r2SCAN run on AgHg₂PO₄ [Pbam] finished: mean longitudinal optical phonon energy ħω_LO = 38 meV, ε∞ (polaron model input) = 4.75, zero-frequency permittivity ε(0) used in polaron modelling = 12.0